DFT results

With r²SCAN, we obtain for Mg3Cu2In in P4/mmm (+1.5% biaxial strain in the (001) plane, other dimensions held) a density of states within about 0.2 eV of the Fermi energy of 0.293 states/eV per atom. With HSE03, we obtain for the Mg-La-Ag compound Mg2LaAg2 in I4/mmm a cell volume per atom of 24.3 Å³ per atom. With rigid-ion Morse (force field), we obtain for the strontium titanium tin oxide Sr3TiSn2O9 in P-3m1 an elastic constant C44 of 88.64 GPa, a highest Gamma-point phonon wavenumber of the calculated cell of 850.4 cm⁻¹, a Poisson's ratio (Voigt–Reuss–Hill average) of 0.257, a polycrystalline longitudinal sound velocity of 6.916 km s⁻¹, a transverse acoustic velocity vT in polycrystalline form of 3.955 km s⁻¹ and a θD from the mean sound velocity of 556.7 K. With GW (G0W0@PBE), we obtain for the lanthanum platinum antimonide LaPtSb in F-43m a computed band gap of 0.79 eV. Calculations on the cesium sodium selenide CsNaSe in P-6m2 (in the CsNaS lattice) with HSE06 yield a mean nearest-neighbour (NN) spacing of 3.053 Å and an average Se-site bond length (3 nearest neighbors) of 2.715 Å. With PET-MAD-S 1.6+D3(BJ) (machine-learned potential), we obtain for Se1 Te3 Zn4 in Pmm2 a Hill-averaged shear modulus GH of 25.53 GPa, a Young's modulus E in the Hill approximation of 65.82 GPa, a Poisson's ratio (Voigt–Reuss–Hill average) of 0.289, a polycrystalline longitudinal sound velocity of 3.895 km s⁻¹, a transverse acoustic velocity vT in polycrystalline form of 2.122 km s⁻¹ and a θD from the mean sound velocity of 236.4 K. Calculations on the tantalum niobium nitride TaNbN2 in Pmma with PET-OMat-S (machine-learned potential) yield a lowest zone-center optical phonon frequency (negative if imaginary) of 138.1 cm⁻¹. With rVV10, we obtain for Pb2 Se6 Te1 in C2/m (remark: doubtful) a density of states within about 0.2 eV of the Fermi energy of 0.248 states/eV per atom. With PBEsol, we obtain for InBiS4 in P2/c a formation energy from the elements of -0.24 eV atom⁻¹. With r²SCAN, we obtain for the Fe-Al-Zn compound Fe9Al2Zn in P-3m1 a cell volume per atom of 12.1 Å³ per atom. Calculations on the cadmium mercury zinc sulfide CdHg3ZnS5 in R3m with r²SCAN yield an average electron effective mass of 0.05 m0. Calculations on Cs2 F1 Nb1 O3 in I4mm (in the Rb2NbO3F lattice) with LDA yield a computed smallest direct gap of 2.444 eV. With PBEsol, we obtain for the Ta-W-Co compound Ta3W2Co in P4/mmm a lowest zone-center optical phonon frequency (negative if imaginary) of 68.64 cm⁻¹. Calculations on the Ta-Nb-Ru compound TaNb3Ru6 in Amm2 with PBEsol yield a bulk modulus K of 249 GPa. Calculations on Sc3Ga4Si2 in P-62m with LDA yield a formation energy from the elements of -0.60 eV atom⁻¹. Calculations on BaZnBO3F in P-6 (+3% biaxial strain in the (11-20) plane, other dimensions held) with PBEsol yield a static dielectric constant of 15.7.